W_Nb (3-fold site) in trigonal tantalum niobium nitride (Ta2NbN3) (P3) (site fraction 1/6) was studied in PBEsol, where its lattice constant a equals 5.184 Å, its c-axis length equals 5.782 Å, its mean dopant–neighbour distance over the 3 closest atoms equals 2.007 Å and its per-atom volume change ΔV/V_0 equals -0.230 %. I_S (site 2 of 7) in trigonal ordered W0.25Mo0.75S1.75Se0.25 (P3m1) (site fraction 1/28) was studied in PBE+D3(BJ), where its lattice constant a equals 3.171 Å, its c-axis length equals 24.56 Å, its mean dopant–neighbour distance over the 3 closest atoms equals 2.773 Å and its per-atom volume change ΔV/V_0 equals 1.154 %. Within PBE, Mo_Nb in rhombohedral lithium niobium bismuth oxide (Li2NbBiO6) (R3) (site fraction 1/4) is found to have a lattice constant a of 5.423 Å, a c-axis length of 14.57 Å, a mean dopant–neighbour distance over the 6 closest atoms of 1.961 Å and a per-atom volume change ΔV/V_0 of 0.460 %. As_Si in cubic cobalt nickel silicide (Co3NiSi8) (Pm-3m) (12.5% As doping) was studied in PBEsol, where its lattice constant a equals 5.372 Å, its mean dopant–neighbour distance over the 4 closest atoms equals 2.356 Å and its per-atom volume change ΔV/V_0 equals 2.751 %. Within LDA, F_O (site 3 of 4) in orthorhombic ordered Mg0.875Zn0.125O (Cmmm) (site fraction 1/16) is found to have a lattice constant a of 5.973 Å, a b-axis length of 11.94 Å, a c-axis length of 4.195 Å, a mean dopant–neighbour distance over the 6 closest atoms of 2.204 Å and a per-atom volume change ΔV/V_0 of 3.123 %. Within PBE, tetragonal lithium silver chloride (Li4AgCl5) (I4/mmm) is found to have a lattice constant a of 3.748 Å, a c-axis length of 26.59 Å, a density ρ of 2.782 g/cm³, a ⟨d_NN⟩ of 2.539 Å and a shortest interatomic distance of 2.511 Å. Within PBEsol, monoclinic ordered Mg0.25Zn0.75O (Cm) is found to have a lattice constant a of 11.79 Å, a b-axis length of 3.250 Å and a c-axis length of 5.601 Å. Ba2AgSb (Fm-3m) was studied in PBEsol, where its lattice constant a equals 8.208 Å. Within r2SCAN, Sn_Sb in cubic pyrochlore AgSbO3 (site fraction 1/8) is found to have a lattice constant a of 10.30 Å, a mean dopant–neighbour distance over the 6 closest atoms of 2.050 Å and a per-atom volume change ΔV/V_0 of 0.277 %. Within PBE+D3(BJ), orthorhombic ordered W0.5Mo0.5S2 (Pmma) is found to have a lattice constant a of 12.10 Å, a b-axis length of 3.152 Å and a c-axis length of 5.459 Å. Within r²SCAN+D3(BJ), monoclinic SnSSe (C2/m) is found to have a lattice constant a of 13.77 Å, a b-axis length of 3.747 Å, a c-axis length of 6.472 Å, a density ρ of 5.156 g/cm³, a ⟨d_NN⟩ of 2.614 Å and a lattice parameter β (conventional cell) of 117.6 °. Within PBEsol, a two-dimensional crystal of ordered GeS0.5Se0.5 is found to have a lattice constant a of 3.848 Å, a b-axis length of 4.038 Å and a distance between the outermost atomic planes of 2.497 Å. orthorhombic hafnium niobium oxide (HfNbO4) (Pmmn) was studied in PBE, where its lattice constant a equals 3.574 Å, its b-axis length equals 3.593 Å, its c-axis length equals 10.39 Å, its density ρ equals 8.352 g/cm³, its ⟨d_NN⟩ equals 2.050 Å and its shortest interatomic distance equals 2.038 Å. Within PBEsol, Al_Ge (site 1 of 2) in monoclinic ordered GeS0.5Te0.5 (Cm) (site fraction 1/18) is found to have a lattice constant a of 7.084 Å, a b-axis length of 3.971 Å, a c-axis length of 6.777 Å, a mean dopant–neighbour distance over the 6 closest atoms of 2.705 Å and a per-atom volume change ΔV/V_0 of -0.511 %. tetragonal sodium iron cadmium arsenide (Na2FeCdAs2) (P-4m2) was studied in PBEsol, where its lattice constant a equals 4.144 Å, its c-axis length equals 7.211 Å, its density ρ equals 4.883 g/cm³, its ⟨d_NN⟩ equals 2.766 Å and its mean separation ⟨d⟩ between cadmium and its 8 closest neighbors equals 2.778 Å. Within PBE, N_C (next to 6 Ta) in tetragonal ordered Ta0.8Nb0.2C (I4/mmm) (10% N doping) is found to have a lattice constant a of 3.162 Å, a c-axis length of 22.39 Å, a mean dopant–neighbour distance over the 6 closest atoms of 2.256 Å and a per-atom volume change ΔV/V_0 of -0.348 %.